Within r2SCAN, the (11-20) surface of Pd3Au3Zn2Al4 (space group P-3m1) is found to have an E_surf of 1.06 J/m². Within r2SCAN, trigonal Pd7Al12 (space group P3m1, no. 156) is found to have a calculated band-gap energy of 0.00 eV. AlRhBr2Cl4 (space group C2/c) was studied in r2SCAN+rVV10, where its volume per atom equals 23.5 Å3/atom. tetragonal Ta2Co2GaSb (space group I-42d, no. 122) was studied in r2SCAN+rVV10, at 300 K with vibrations, where its V(300 K) from r2SCAN with phonon contributions equals 16.24 Å3/atom.